Calculated properties

r²SCAN run on CuInS₂ (R3m) finished: shear modulus (Hill average) = 23.61 GPa, Young's modulus (Hill average) = 63.44 GPa, energy relative to the I-42d structure = 72.61 meV/atom, Poisson's ratio (Hill average) = 0.344, longitudinal speed of sound in a polycrystal = 4.570 km/s, transverse speed of sound in a polycrystal = 2.232 km/s
SevenNet-0 (machine-learned potential) run on Ba₄Ag (Pm3̄m) (remark: without LO-TO splitting) finished: highest zone-center phonon frequency = 127 cm⁻¹
r²SCAN run on Nb₂PtPd (I4/mmm) finished: resistivity from phonons at 300 K (in the basal plane) = 12.76 μΩ cm, resistivity from phonons at 300 K (along c) = 11.40 μΩ cm, electron-phonon coupling constant λ = 0.447, electrons' mean free path at 300 K = 7.195 nm
MS1 run on KCuF₂ (I4̄2d) finished: formation energy = -1.70 eV per atom